DFT results

Formula  Space group  System  Method  Calculated band gap [eV]
cubic intermetallic CuAl3  Pm-3m, #221  (111) slab, film 9.0 angstroms in thickness  DFT (LDA)  0.00